Calculations on beta-YAl3 in R-3m with r²SCAN yield a bare Drude plasma energy of 4.15 eV, a minimum principal-axis bare plasma energy ħω_p,min of 4.02 eV, a lowest plasmon energy ħω_pl of 14.85 eV, an α_s (opaque sample) of 38 %, a daylight transmission at 10 nm thickness of 14 % and a spectral width of the hyperbolic regime of 0.00 eV.

Calculations on YMg2Si2 in I4/mmm with r²SCAN yield a calculated band-gap energy of 0.0 eV.

With HSE06, we obtain for Ba2CaCu2HgO6 (Hg1212) a calculated band-gap energy of 1.5 eV.

Calculations on InPu2F8 in Cm with r²SCAN+U yield a total magnetic moment per atom of 0.8 μB per atom.

With r²SCAN, we obtain for SrPt2O4 in P-1 a calculated band-gap energy (incl. SOC) of 0.00 eV.

With r²SCAN+U, we obtain for RbNa2NpI6 in R3 an avg. Bader vol. (Rb) of 30.7 Å³, an avg. Bader vol. (Na) of 10.8 Å³, an avg. Bader vol. (Np) of 24.1 Å³ and an avg. Bader vol. (I) of 58.5 Å³.

Calculations on Fr2TlYbF6 in Fm-3m with r²SCAN yield a nearest-neighbour Yb–F distance of 2.14 angstrom, a nearest-neighbour Tl–F distance of 2.68 angstrom and a nearest-neighbour Fr–F distance of 3.42 angstrom.

Calculations on Cs3Nb2AsSe11 in Cc with r²SCAN+rVV10 yield an avg. Bader vol. (Cs) of 37.4 Å³, an avg. Bader vol. (Nb) of 13.3 Å³, an avg. Bader vol. (As) of 25.2 Å³ and an avg. Bader vol. (Se) of 33.1 Å³.

With r²SCAN+rVV10, we obtain for C4H16CoN11O3 in C2/c a number of 2p electrons per nitrogen atom in filled states of 3.4, an occupied N 2p band center relative to the valence band maximum of -5.71 eV, a number of 1s electrons per hydrogen atom in filled states of 0.6 and an occupied H 1s band center relative to the valence band maximum of -6.49 eV.

With HSE06, we obtain for Ba2ScTaS6 in R-3m a calculated E_g^dir of 0.89 eV, a calculated band-gap energy (incl. SOC) of 0.88 eV and a calculated smallest same-k valence-to-conduction gap with SOC of 0.88 eV.

Calculations on Ba2Mg3Pd2 in C2/m with r²SCAN (remark: metallic, and in good metals electrons carry most of the heat) yield a bulk-to-shear modulus ratio of 2.06, a speed of sound (longitudinal) of 3.48 km/s, a shear wave velocity of 1.89 km/s, an average sound speed v_avg of 2.11 km/s, a Debye temperature θ_D of 208 K and a glass limit of κ_lat of 0.44 W m-1 K-1.

With r²SCAN, we obtain for NaLiUS3 in P21/m an effective electron mass in the b direction of 4.0 mₑ and an effective mass of electrons along the crystallographic a axis of 6.9 mₑ.

With r²SCAN, we obtain for SrAg2BSe4 in I222 an imaginary part of the interband dielectric function at 3 eV of 3.5 and an imaginary part of the interband dielectric function at 5 eV of 6.2.

Calculations on BaEu2CoO5 in Immm with r²SCAN+U yield a spontaneous magnetization of 1.35 T and a spin polarisation P(E_F) of 100 %.

With r²SCAN, we obtain for CaBi2RuO6 in C2 a formation energy from the elements of -1.6 eV atom⁻¹.

With r²SCAN+U, we obtain for AgMnF6 in I4/mmm an EFG V_zz (Ag) of -27.6 ×10²¹ V/m², a η_Q(Ag) of 0.00, an EFG V_zz (Mn) of -6.12 ×10²¹ V/m², a η_Q(Mn) of 0.00, a size of the Mn NMR quadrupolar coupling C_Q of 48.9 MHz and a highest-frequency Mn NQR line of 14.7 MHz.